Q: What does r2SCAN+rVV10 with HSE06 band edges give for a N atom occupying a Te lattice site (N_Te) in α-GeTe in R3m (remark: a further charge may be stable; this method missed its lab check)?
A: The lowest thermodynamically stable charge state is -3 e.

Q: What does DFT-HSE06 give for a Ba atom occupying an Al lattice site (Ba_Al) in ordered Ga0.75Al0.25P in P-43m (alloy with ordered site occupancies) (remark: a further charge may be stable; not checked against measurements)?
A: The lowest thermodynamically stable charge state is -1 e.

Task: estimate the r2SCAN with HSE06 band edges result for an interstitial Fe atom (Fe_i) in ZrO2 in P42/nmc (remark: a lower state may be missing; a further charge may be stable; a charge may not be stable).
Answer: lowest thermodynamically stable charge state -2 e

Task: estimate the DD-RSH-CAM result for Bi on Mg's site in Mg3CdTe4 in P-43m (an ordered alloy).
Answer: lowest thermodynamically stable charge state -1 e